DFT results

According to PBEsol, SrPbH2O2ClBr [P3m1] (+0.8% uniaxial strain along [11-20]) has an average volume per atom of 19.0 Å3/atom.

According to r2SCAN, cubic KVCl6 [No. 216] (uniaxial [111] strain of -2%) has an average volume per atom of 28.0 Å3/atom.

According to r2SCAN, rhombohedral Mo2O3 [No. 167] has an average volume per atom of 10.5 Å3/atom.

According to MACE-MPA-0 (machine-learned potential), monoclinic Pt2TiTeSe5 [No. 8] (remark: doubtful: it relaxed to a cell whose proportions differ from the given one's by over 8%) has an average volume per atom of 24.7 Å3/atom.

At the LDA level, rhombohedral SrPdBr6 [No. 148] shows an average volume per atom of 27.6 Å3/atom.

According to PBEsol, rhombohedral Ge2Sn9C5 [No. 160] has an average volume per atom of 19.4 Å3/atom.

At the PET-OMat-S (machine-learned potential) level, orthorhombic VCo2 [No. 71] shows an average volume per atom of 11.4 Å3/atom.

At the HSE06 level, rhombohedral ordered Mg0.25Zn0.75S0.5Se0.5 [No. 160] shows an average volume per atom of 22.2 Å3/atom.